First-principles data

Rb<sub>3</sub>NaLiI<sub>5</sub> (space group #44)
functional: r2SCAN
remark: doubtful
directional harmonic mean hole mass ⟨1/m<sub>h</sub>*⟩⁻¹: 1.063 mₑ

Ti<sub>4</sub>ZnC<sub>2</sub>Sb (space group #187)
functional: LAK
remark: doubtful: it includes the strain energy of another functional's geometry
ΔE<sub>f</sub>: -0.61 eV per atom